First-principles data

Crystal	Space group	Case	Functional	Remark	Result
orthorhombic VPO4	#63	-	HSE06, on the structure from r²SCAN+U, of the electrons alone, at long wavelengths	-	n_HSE06 1.861; HSE06 birefringence 0.143
Nd2Sn2O7	Fd-3m	-	r²SCAN	4f moments left out	net magnetic moment μ 0.0 μB/atom
NbS2Cl2	#12	-	a photodiode's simulation (drift-diffusion, with HSE06's gap and AMSET on r²SCAN's bands)	-	photodetector bandwidth 0.62 GHz; bandwidth-efficiency product (BEP) 0.62 GHz; saturation photocurrent density 23.0 A/cm²; quantum efficiency at a wavelength of 355 nm 100 %
Cu2VO3(AsO4)	#9	-	r²SCAN+U with independent particles and r²SCAN+U's gap, where absorption reaches 1 per μm	-	optical absorption edge taken at α = 1 μm⁻¹ 2.42 eV
YMoN3	#15	-	HSE	-	calculated E_gap 3.0 eV
Gd3Pd4(3-2-12) surface	#148	-	r²SCAN	-	surface energy per unit area 1.2 J m-2
Ca2PdCu	#11	-	r²SCAN, from the Fermi surface	-	average plasma frequency 4.19 eV
La2N	#166	-	r²SCAN	-	crystal density 6.07 g/cm^3; energy relative to competing phases 25 meV per atom; cohesion energy 5.23 eV/atom; total density of states (TDOS) at EF 0.48 per eV per atom
Sc3PtCu2	#164	-	Ziman's formula (on r²SCAN's electron-phonon coupling, with PBEsol's spin-orbit correction)	-	phonon-limited temperature coefficient of resistivity α (300 K) 0.350 % per K
GaAl2P3	#156	pair: Al Ga	a learned potential, in random cells that it relaxed and DFT didn't	-	chemical ordering energy from an ML potential on its own optimized structures, without DFT reoptimization 0.0 meV per atom
Zr4AsTe5	#156	-	r²SCAN+rVV10	the magnetic order is undecided	largest site-resolved magnetic moment 0.35 Bohr magnetons; μ_0M_s 0.00 T; abs(P(EF)) 0.00 %; ferromagnetic stabilization energy relative to the lowest competing magnetic order 0.0 meV per magnetic atom
EuF2	#225	-	r²SCAN	-	phonon mean free path at which the normalized cumulative κL reaches 0.5 (BTE with r2SCAN, T = 300 K) 28.2 nm; proportion of heat-carrying phonon scattering due to four-phonon interactions in an r2SCAN BTE calculation at 300 K 7.9 %